{"compound": "monoclinic WPtS2Se2", "space_group": "C2/m, no. 12", "method": "r²SCAN+rVV10", "volume [Å³/atom]": 20.6}
{"compound": "cubic Sn2ZrTiO6", "space_group": "Fm-3m, no. 225", "method": "SevenNet-0 (machine-learned potential)", "volume [Å³/atom]": 13.5}